{"formula": "cubic perovskite cesium lead iodide", "xc": "r2SCAN+rVV10", "mean electron effective mass [electron masses]": 0.21}
{"formula": "RbSnSb", "sg": "#186", "xc": "r2SCAN", "mean electron effective mass [electron masses]": 0.12}
{"formula": "demicheleite-(I) (BiSI)", "sg": "Pnma", "xc": "r2SCAN+D4", "mean electron effective mass [electron masses]": 0.43}
{"formula": "CdSnO3 (cadmium metastannate)", "sg": "#62", "xc": "r2SCAN", "mean electron effective mass [electron masses]": 0.20}